| formula | symmetry | case | method | result |
|---|---|---|---|---|
| K2MnGeF6 | R-3 | Ag substituting for Ge, 1 in 4 | PBEsol+DMFT | largest lasting magnetic moment of any d shell in the paramagnetic regime 4.891 μ_B; largest instantaneous d-shell magnetic moment 4.902 μ_B |
| Ta2Co3Cu3 | Cm | (010) surface, 5.4 Å film | HISS | calculated energy band gap 0.00 eV |